Within OFR2, L10 NbIr (uniaxially strained by -1.5% along [100]) is found to have a D(E) averaged from about 0.2 eV below to about 0.2 eV above EF of 0.816 states/eV per atom, a Fermi-surface average of vF of 6.230 10⁵ m/s, a strain energy Es of 4.582 meV/atom and a σ_uniaxial (tensile > 0) of -5.914 GPa.